Relaxed structures from a DFT study of these cases:
- perovskite SrTiO3 with 4 Nd for Sr and 4 Al for Ti in 8 formula units; one quasi-random cell, stress-free
- perovskite NdAlO3; stress-free

They can include metastable forms, forms that only their symmetry keeps from distorting, and reference structures, such as a clean host or a free molecule. Many lattices were held, and may come from another functional. Learned potentials proposed many of the starting structures, and made any amorphous part.

A crystal, started in the perovskite structure (4 Al, 4 Nd, 24 O, 4 Sr and 4 Ti atoms), loosely relaxed in PBEsol with the lattice free:
40
Lattice="7.6543 0.0143 -0.0004 0.0143 7.6548 0.0058 -0.0004 0.0058 7.6039" pbc="T T T"
Sr 0.028 3.856 0.009
O 2.132 6.02 0.01
O 3.85 1.854 1.538
O 2.102 3.852 1.618
O 5.79 0.014 1.776
O 0.031 5.634 1.823
Ti 1.934 1.91 1.89
Ti 5.77 1.928 1.885
Al 1.94 5.756 1.896
Al 5.773 5.777 1.894
O 5.629 3.882 2.011
O 3.852 5.806 2.026
O 1.873 0.02 2.125
O 0.023 2.094 2.196
Sr 3.882 0.016 3.792
O 5.48 1.927 3.801
O 2.262 2.24 3.797
Nd 3.912 4.013 3.782
Nd 7.537 3.968 3.795
O 1.835 5.413 3.783
O 5.878 5.785 3.798
Sr 7.599 7.652 3.803
O 1.897 0.026 5.449
O 0.012 2.07 5.401
O 5.651 3.864 5.562
O 3.867 5.787 5.569
Ti 1.915 1.943 5.698
Al 5.754 1.948 5.695
Ti 1.928 5.776 5.702
Al 5.765 5.788 5.697
O 5.758 0.039 5.821
O 0.013 5.663 5.779
O 3.858 1.888 6.042
O 2.07 3.852 5.988
O 1.668 1.693 7.593
O 5.971 2.082 7.586
Nd 3.937 3.883 7.596
O 5.569 5.684 7.595
Nd 3.965 7.623 7.582
Sr 7.642 7.575 7.605

A crystal, started in the perovskite structure (AlNdSrTiO6), relaxed in PBEsol with the lattice free:
{"group": "Cc", "cell": {"a": 10.785, "b": 10.86, "c": 7.604, "beta": 90.01}, "sites": [["Al", "4a", 0.0071, 0.2502, 0.7545], ["Al", "4a", 0.258, 0.4996, 0.2543], ["Nd", "4a", 0.0137, 0.4985, 0.5055], ["Nd", "4a", 0.2562, 0.2659, 0.5035], ["O", "4a", 0.023, 0.2284, 0.506], ["O", "4a", 0.1302, 0.38, 0.2734], ["O", "4a", 0.1326, 0.1248, 0.7861], ["O", "4a", 0.1326, 0.3746, 0.7329], ["O", "4a", 0.136, 0.1279, 0.2215], ["O", "4a", 0.2513, 0.4902, 0.0042], ["O", "4a", 0.2651, 0.0418, 0.5047], ["O", "4a", 0.3774, 0.3691, 0.2735], ["O", "4a", 0.3793, 0.3738, 0.7366], ["O", "4a", 0.3861, 0.1224, 0.7968], ["O", "4a", 0.39, 0.1189, 0.2149], ["O", "4a", 0.4933, 0.2198, 0.5027], ["Sr", "4a", 0.0023, 0.0002, 0.5049], ["Sr", "4a", 0.2587, 0.2585, 0.0054], ["Ti", "4a", 0.0069, 0.2482, 0.2564], ["Ti", "4a", 0.2568, 0.0015, 0.7547]]}

A crystal, started in the perovskite structure (AlNdSrTiO6), relaxed in r2SCAN+rVV10 with the lattice free:
{"group": "Cc", "cell": {"a": 10.798, "b": 10.864, "c": 7.611, "beta": 90.02}, "sites": [["Al", "4a", 0.0008, 0.2501, 0.7455], ["Al", "4a", 0.2519, 0.4996, 0.2456], ["Nd", "4a", 0.0078, 0.499, 0.9944], ["Nd", "4a", 0.2504, 0.2654, 0.9965], ["O", "4a", 0.0161, 0.231, 0.9936], ["O", "4a", 0.1243, 0.3801, 0.2294], ["O", "4a", 0.1261, 0.1253, 0.7163], ["O", "4a", 0.1263, 0.3749, 0.7639], ["O", "4a", 0.1295, 0.1279, 0.2762], ["O", "4a", 0.2455, 0.4923, 0.4957], ["O", "4a", 0.2582, 0.0394, 0.9954], ["O", "4a", 0.3715, 0.3695, 0.2289], ["O", "4a", 0.3731, 0.3742, 0.761], ["O", "4a", 0.3796, 0.1226, 0.7065], ["O", "4a", 0.3835, 0.1195, 0.282], ["O", "4a", 0.4874, 0.2222, 0.9978], ["Sr", "4a", 0.2523, 0.2589, 0.4947], ["Sr", "4a", 0.4958, 0.4994, 0.495], ["Ti", "4a", 0.0007, 0.248, 0.2436], ["Ti", "4a", 0.2502, 0.0016, 0.7453]]}

A crystal, started in the perovskite structure (AlNdSrTiO6), relaxed in LDA with the lattice free:
{"group": "Cc", "cell": {"a": 10.693, "b": 10.774, "c": 7.535, "beta": 90.0}, "sites": [["Al", "4a", 0.0008, 0.25, 0.7455], ["Al", "4a", 0.2519, 0.4996, 0.2456], ["Nd", "4a", 0.0075, 0.4989, 0.9947], ["Nd", "4a", 0.25, 0.2656, 0.9965], ["O", "4a", 0.017, 0.2286, 0.9937], ["O", "4a", 0.1242, 0.3798, 0.2276], ["O", "4a", 0.126, 0.3749, 0.7658], ["O", "4a", 0.1264, 0.1252, 0.7137], ["O", "4a", 0.1295, 0.1277, 0.2789], ["O", "4a", 0.2452, 0.4908, 0.4957], ["O", "4a", 0.259, 0.0417, 0.9953], ["O", "4a", 0.3715, 0.3695, 0.2272], ["O", "4a", 0.3729, 0.3739, 0.7627], ["O", "4a", 0.3799, 0.1223, 0.7033], ["O", "4a", 0.3833, 0.1195, 0.2849], ["O", "4a", 0.4865, 0.2204, 0.9975], ["Sr", "4a", 0.2525, 0.2587, 0.4946], ["Sr", "4a", 0.4959, 0.4997, 0.495], ["Ti", "4a", 0.0006, 0.2482, 0.2437], ["Ti", "4a", 0.2504, 0.0014, 0.7453]]}
